DFT results

Na2GeBr2Cl2 (Cmmm), +3% uniaxial strain along [010] / PBEsol / computed smallest direct gap: 2.929 eV
Al3Ga2Sb2As3 (Cm) / LDA / computed smallest direct gap: 0.815 eV